1. amorphous HfO2 with 6.7 OH per nm², reaction HfCl4 → HfCl3* + Cl* at a full inhibitor layer of acetic acid (bound by AcOH + OH* → C2H3O2* + H2O; 6.7 per nm²), 1.19 nm² cell, gas at 10 Pa: transition-state theory on optB88-vdW//r2SCAN+rVV10 (remark: not checked against measurements; from a constrained structure, not a true saddle; one patch of a glass that a learned potential made; other bonds change too; with estimated vibrations) Arrhenius activation energy referenced to the adsorbed state at 250 °C 4.53 eV, log10 of the first-order rate constant for reaction of the adsorbed species, in s⁻¹, at 250 °C -30.5, log10 of the reaction probability per impingement at T = 250 °C -35.2
2. clean (110) facet of W, reaction Hf(MeCp)2Me(OMe) → C14H19HfO* + H* (by C-H scission; Hf(MeCp)2Me(OMe) = methoxo(methyl)bis(methylcyclopentadienyl)hafnium), 10 Pa gas pressure, 1.13 nm² cell: transition-state theory on rev-vdW-DF2//r2SCAN+rVV10 (remark: this method missed its lab check on sticking probabilities; crowded by its periodic images; the adsorbed molecule has a nearly broken bond; with estimated vibrations) Arrhenius activation energy referenced to the adsorbed state at 250 °C 0.09 eV, log10 of the first-order rate constant for reaction of the adsorbed species, in s⁻¹, at 250 °C 12.6
3. amorphous Al2O3 with 7.2 OH per nm², reaction Mo(C6H6)2 → Mo(C6H6)* + C6H6 at a full inhibitor layer of bis(dimethylamino)dimethylsilane (bound by SiMe2(NMe2)2 + H* → SiC4H12N* + C2H7N; 1.8 per nm²), less one molecule per cell,, 1.11 nm² cell, gas at 10 Pa: transition-state theory on HSE06-D3(BJ)//r2SCAN+rVV10 (remark: not checked against measurements; from a constrained structure, not a true saddle; one patch of a glass that a learned potential made; the slab has a lower form; the true top may be higher; with estimated vibrations) Arrhenius activation energy referenced to the adsorbed state at 250 °C 1.05 eV, log10 of the first-order rate constant for reaction of the adsorbed species, in s⁻¹, at 250 °C 3.4
4. clean (110) facet of Mo, reaction Mo(CO)6 → Mo(CO)5* + CO* at a full inhibitor layer of butylamine (bound by BuNH2 → C4H10N* + ½ H2; 5.9 per nm²), 10 Pa gas pressure, 1.54 nm² cell: transition-state theory on optB88-vdW//r2SCAN+rVV10 (remark: not checked against measurements; from a constrained structure, not a true saddle; the inhibitors move aside, over an unknown barrier; the top may be a constrained point on the way into the layer; with estimated vibrations) Arrhenius activation energy referenced to the adsorbed state at 250 °C 3.63 eV, log10 of the first-order rate constant for reaction of the adsorbed species, in s⁻¹, at 250 °C -25.6, log10 of the reaction probability per impingement at T = 250 °C -38.4
5. amorphous Si3N4, surface groups: 4.3 NH2/nm² + 4.3 NH/nm², reaction [C6H4N3]* + MoO2Cl2 → Cl* + [C6H4N3]MoO2Cl at a full inhibitor layer of benzotriazole (bound by benzotriazole + NH2* → C6H4N3* + NH3; 3.4 per nm²), 10 Pa gas pressure, 1.16 nm² cell: transition-state theory on HSE06-D3(BJ)//r2SCAN+rVV10 (remark: not checked against measurements; an unconfirmed saddle; its edge-sharing tetrahedra may be unusually reactive; one patch of a glass that a learned potential made; the slab has a lower form; with estimated vibrations) Arrhenius activation energy referenced to the adsorbed state at 400 °C 1.63 eV, log10 of the first-order rate constant for reaction of the adsorbed species, in s⁻¹, at 400 °C 1.0, log10(k_rev/s⁻¹) at 400 °C 9.8, log10 of the reaction probability per impingement at T = 400 °C -9.5
6. TiN (100), bare, reaction [C5H7O2]* + TiCl4 → Cl* + [C5H7O2]TiCl3* at a full inhibitor layer of acetylacetone (enol) (bound by Hacac → C5H7O2* + ½ H2; 3.4 per nm²), 10 Pa gas pressure, 1.78 nm² cell: transition-state theory on r2SCAN+rVV10 (remark: not checked against measurements; from a constrained structure, not a true saddle; the adsorbed precursor is ionized, so this holds only at about one per cell; the top may be a constrained point on the way into the layer; with estimated vibrations) Arrhenius activation energy referenced to the adsorbed state at 250 °C 1.61 eV, lg(A/s⁻¹) for the forward reaction of the adsorbed reactant, T = 250 °C 11.5, log10 of the first-order rate constant for reaction of the adsorbed species, in s⁻¹, at 250 °C -4.0, log10 of the gross forward rate per site in s⁻¹ at 250 °C, not corrected for the reverse reaction -7.3
7. methyl-functionalized amorphous SiO2 (model of SiOCH) with 2.8 Si-CH3/nm² and 1.4 OH/nm², reaction O-H* + Ru(EtCp)2 → O-Ru(EtCp)* + EtCpH (Ru(EtCp)2 = bis(ethylcyclopentadienyl)ruthenium) at a full inhibitor layer of tris(dimethylamino)(methyl)silane (bound by SiMe(NMe2)3 + H* → SiC5H15N2* + C2H7N; 0.7 per nm²), 10 Pa gas pressure, 1.45 nm² cell: transition-state theory on HSE06-D3(BJ)//r2SCAN+rVV10 (remark: not checked against measurements; one patch of a glass that a learned potential made; the slab may have a lower form; with estimated vibrations) Arrhenius activation energy referenced to the adsorbed state at 250 °C 2.51 eV, log10 of the first-order rate constant for reaction of the adsorbed species, in s⁻¹, at 250 °C -11.0, log10(k_rev/s⁻¹) at 250 °C 8.4, kB T² d ln k_des/dT for the gaseous product at 250 °C 1.18 eV, log10 of the desorption rate constant of the gaseous product in s⁻¹ at 250 °C 7.8, log10 of the reaction probability per impingement at T = 250 °C -23.4
8. clean (0001) facet of Ru, reaction [C2H3O2]* + HfCp2Cl2 → Cl* + [C2H3O2]Hf(C5H5)2Cl* (HfCp2Cl2 = dichlorobis(cyclopentadienyl)hafnium) at a full inhibitor layer of acetic acid (bound by AcOH → C2H3O2* + ½ H2; 7.6 per nm²), 10 Pa gas pressure, 1.57 nm² cell: transition-state theory on rev-vdW-DF2//r2SCAN+rVV10 (remark: not checked against measurements; from a constrained structure, not a true saddle; with estimated vibrations) Arrhenius activation energy referenced to the adsorbed state at 250 °C 3.87 eV, log10 of the first-order rate constant for reaction of the adsorbed species, in s⁻¹, at 250 °C -25.7, log10 of the reaction probability per impingement at T = 250 °C -40.6